compound, symmetry, system, theory, remark, result, measured
AlAs3In5Sb3, No. 6, "neutral hydrogen interstitial, 24-atom cell", hybrid DFT (HSE06), -, calculated widest gap near the Fermi level 0.511 eV; calculated gap between filled and empty levels 0.000 eV, -
Cd3ZnSe2Te2, Pm, "neutral Te vacancy (next to 2 Cd and 2 Zn), 32-atom cell", hybrid DFT (HSE06), -, calculated widest gap near the Fermi level 1.934 eV; calculated gap between filled and empty levels 1.934 eV, -
Ga2I6Sn, No. 146, "lead incorporated on the tin sublattice, 1 in 4", HSE06+D3(BJ), -, calculated widest gap near the Fermi level 2.633 eV; calculated gap between filled and empty levels 2.633 eV, -
AlAs3In3Sb, No. 6, -, hybrid DFT (HSE06), -, calculated widest gap near the Fermi level 0.646 eV; calculated gap between filled and empty levels 0.646 eV, -
BeTe2Zn, No. 26, "neutral zinc-on-tellurium antisite defect (site 1 of 2), 32-atom cell", hybrid DFT (HSE06), -, calculated widest gap near the Fermi level 1.037 eV; calculated gap between filled and empty levels 1.037 eV; net spin moment of the cell 2 μB, -
GeSe2, No. 122, "neutral missing selenium atom, 30-atom cell", GW (G0W0@PBEsol), -, calculated widest gap near the Fermi level 2.055 eV; calculated gap between filled and empty levels 2.055 eV, undoped GeSe2 (amorphous): optical gap 2.1 eV (298 K)
I5Nb, No. 14, -, HSE06+D3(BJ), -, calculated widest gap near the Fermi level 0.891 eV; calculated gap between filled and empty levels 0.891 eV, I5Nb (phase not stated): band gap 1.0 eV
Ge4Si5Sn, No. 8, "neutral germanium interstitial, 30-atom cell", r2SCAN+rVV10, -, calculated widest gap near the Fermi level 0.269 eV; calculated gap between filled and empty levels 0.000 eV, -
As2Ga5P2Sb, No. 5, -, hybrid DFT (HSE06), -, calculated widest gap near the Fermi level 1.613 eV; calculated gap between filled and empty levels 1.613 eV, -
BiLaNa2Te4, No. 10, "zirconium incorporated on the lanthanum sublattice, 1 in 4", DD-r2SCANH, -, calculated widest gap near the Fermi level 1.256 eV; calculated gap between filled and empty levels 0.685 eV; net spin moment of the cell 1 μB; largest spin moment on one atom 0.717 μB, -
GeAs2Te4, R-3m, -, hybrid DFT (HSE06), -, calculated widest gap near the Fermi level 0.475 eV; calculated gap between filled and empty levels 0.475 eV, -
KScTl2I6, R3, "neutral Cu interstitial, 30-atom cell", optB88-vdW, -, calculated widest gap near the Fermi level 2.148 eV; calculated gap between filled and empty levels 0.000 eV, -
AuIN2Sr4, No. 166, -, HSE03, -, calculated widest gap near the Fermi level 1.335 eV; calculated gap between filled and empty levels 1.335 eV, -
BiO7Y3, No. 2, "hafnium incorporated on the bismuth sublattice (site 2 of 2), 1 in 4", DFT (r2SCAN), doubtful, calculated widest gap near the Fermi level 1.780 eV, -
As4BGa3, No. 1, -, DD-r2SCANH, -, calculated widest gap near the Fermi level 1.029 eV; calculated gap between filled and empty levels 1.029 eV, -
Mg3BN3, P63/mmc, "Pb substituting for Mg (4-fold site), 1 in 18", B1WC, -, calculated widest gap near the Fermi level 2.277 eV; calculated gap between filled and empty levels 2.277 eV, -